Simulation summary

crystal & case & method & remark & O K-edge XANES onset shift (same atom, with defect minus without) [eV] & O K-edge XAS spectral centroid relative to that of the same atom in the absence of the defect [eV] \\
\hline
InGaZnO4 in the amorphous phase & O atom (neighbours In at 2.13 Å (which has 5 O), Ga at 2.17 Å (5 O), In at 2.21 Å (5 O), In at 2.25 Å (6 O); 2.35 Å from the defect) at an O vacancy (charge +2; the missing O was bonded to 3 In and 1 Zn; nearest metals In at 2.2 Å, In at 2.4 Å, Zn at 2.5 Å, In at 2.5 Å and Zn at 3.1 Å) & LAK with a full core hole on r²SCAN geometries & such values missed their lab check; a learned potential made the glass & -0.47 & -0.54 \\